DFT results

compound & space group & functional & remark & result \\
\hline
AsS$_{4}$Sc & P-1, triclinic & r²SCAN+D3(BJ) & doubtful & hole effective mass (harmonic mean over directions) 1.590 m0 \\
AlCuSeTe & Cc, monoclinic & PBEsol+D3(BJ) & - & hole effective mass (harmonic mean over directions) 0.295 m0 \\
HfS$_{4}$Se$_{4}$Ti$_{2}$Zr & C2/m, monoclinic & HSE06+D3(BJ) & doubtful: the gap is so narrow that the bands may be inverted & hole effective mass (harmonic mean over directions) 0.216 m0 \\
indium gallium aluminum oxide In$_{2}$GaAlO$_{6}$ & R$\bar{3}$, No. 148 & GGA-PBEsol & - & hole effective mass (harmonic mean over directions) 1.410 m0; modulus of rigidity (Hill average) 86.76 GPa; modulus of elasticity (Hill average) 220.1 GPa; elastic modulus C$_{11}$ 349.6 GPa; elastic modulus C$_{12}$ 155.9 GPa; elastic modulus C$_{13}$ 69.92 GPa \\